Calculated properties

1. (0001) surface of β-Si<sub>3</sub>N<sub>4</sub> bearing 6.0 OH and 6.0 NH per square nanometer, band of the antisymmetric deformation of CH3 bonded to Si (6 modes per cell) at the reacting site after the step O-H* + SiMe3(NMe2) → O-SiMe3* + HNMe2, 1.5 nm² cell: r2SCAN+rVV10 (remark: such values missed their lab check in r2SCAN+rVV10; the product may have lower forms) minimum harmonic wavenumber among the band's modes 1438 cm^-1, maximum harmonic wavenumber among the band's modes 1464 cm^-1, harmonic frequency ω seen with the IR field perpendicular to the surface plane 1463 cm^-1, ω<sub>harm</sub> (E ∥ surface) 1447 cm^-1
2. bare Ru(0001), band of the bend of NH bonded to three Ru (mixed with the in-plane vibration of H bonded to three Ru; 2 modes per cell) at the reacting site after the step NH2* → NH* + H* (earlier: NH2 is adsorbed alone), 1.0 nm² cell: r2SCAN+rVV10 (remark: such values missed their lab check in r2SCAN+rVV10; the product may have lower forms) minimum harmonic wavenumber among the band's modes 727 cm^-1, maximum harmonic wavenumber among the band's modes 733 cm^-1
3. hydrogen-terminated silicon (100)-(2×1) with one hydrogen atom at each end of every dimer, band of the antisymmetric deformation of CH3 bonded to N (4 modes per cell) at the reacting site after the step Si-H* + Mo(NtBu)2(NMe2)2 → Si-Mo(NtBu)2(NMe2)* + HNMe2, 1.2 nm² cell: r2SCAN+rVV10 (remark: the product may have lower forms) minimum harmonic wavenumber among the band's modes 1458 cm^-1, maximum harmonic wavenumber among the band's modes 1490 cm^-1
4. α-cristobalite SiO2(101) with 4.9 single silanols per nm², band of the antisymmetric C-H stretch of CH3 bonded to C (2 modes per cell) at the reacting site after the step O-H* + SiMe3(OEt) → O-SiMe2(OEt)* + CH4, 1.6 nm² cell: r2SCAN+rVV10 (remark: such values missed their lab check in r2SCAN+rVV10; the product may have lower forms) minimum harmonic wavenumber among the band's modes 3106 cm^-1, maximum harmonic wavenumber among the band's modes 3116 cm^-1, harmonic frequency ω seen with the IR field perpendicular to the surface plane 3107 cm^-1, ω<sub>harm</sub> (E ∥ surface) 3112 cm^-1
5. adsorbate-free Ta(110), band of the skeletal bend at CH bonded to two C and two Ta (mixed with the symmetric Ta-C stretch of CH bonded to two C and two Ta; the lower in wavenumber of 2 such; 2 modes per cell) at the reacting site after the step RuCp2 → Ru(C5H5)* + C5H5*, 1.2 nm² cell: r2SCAN+rVV10 (remark: such values missed their lab check in r2SCAN+rVV10; the product may have lower forms) minimum harmonic wavenumber among the band's modes 526 cm^-1, maximum harmonic wavenumber among the band's modes 542 cm^-1
6. hydroxyl-covered (0001) face of alpha-Al<sub>2</sub>O<sub>3</sub> with 15.3 bridged OH groups/nm², band of the bend of OH bonded to two Al (the 2nd highest in wavenumber of 7 such; 2 modes per cell) at the reacting site before the step O-H* + (O)2MoF4* → (O)3MoF3* + HF (earlier: MoF6 binds at O-H and loses F as HF, then the grafted group loses F as HF to another O-H), 1.4 nm² cell: r2SCAN+rVV10 (remark: such values missed their lab check in r2SCAN+rVV10) minimum harmonic wavenumber among the band's modes 949 cm^-1, maximum harmonic wavenumber among the band's modes 957 cm^-1
7. adsorbate-free Ir(111), band of the skeletal bend at Si bonded to three F and Ir (the lower in wavenumber of 2 such; 2 modes per cell) at the reacting site before the step F* + SiF3* → SiF4 (earlier: SiF4 dissociates at its bond to F), 1.0 nm² cell: r2SCAN+rVV10 (remark: such values missed their lab check in r2SCAN+rVV10) minimum harmonic wavenumber among the band's modes 309 cm^-1, maximum harmonic wavenumber among the band's modes 318 cm^-1
8. adsorbate-free Au(111), band of the rock of CH3 bonded to Si (the highest in wavenumber of 3 such; 3 modes per cell) at the reacting site after the step SiMe3(NMe2) → SiMe3* + NMe2*, 1.2 nm² cell: r2SCAN+rVV10 (remark: such values missed their lab check in r2SCAN+rVV10; the real surface's full reconstruction is left out; the product may have lower forms) minimum harmonic wavenumber among the band's modes 823 cm^-1, maximum harmonic wavenumber among the band's modes 849 cm^-1
9. amorphous InGaZnO<sub>4</sub> slab bearing 6.9 OH per square nanometer of surface, band of the rock of SiH3 bonded to O (mixed with the skeletal bend at SiH3 bonded to O; 2 modes per cell) at the reacting site after the step O-H* + SiH3(NiPr2) → O-SiH3* + HNiPr2, 1.2 nm² cell: r2SCAN+rVV10 (remark: such values missed their lab check in r2SCAN+rVV10; one small patch, and a learned potential made the glass; the product may have lower forms) minimum harmonic wavenumber among the band's modes 719 cm^-1, maximum harmonic wavenumber among the band's modes 742 cm^-1, harmonic frequency ω seen with the IR field perpendicular to the surface plane 736 cm^-1, ω<sub>harm</sub> (E ∥ surface) 728 cm^-1